Simulation summary

CH₂CHCH/Ni(111)
functional: rev-vdW-DF2
shortest bond from adsorbate C to surface Ni: 1.91 Å
shortest bond from adsorbate H to surface Ni: 1.81 Å
longest C-H bond length within the adsorbate: 1.14 Å
longest C-C bond length within the adsorbate: 1.46 Å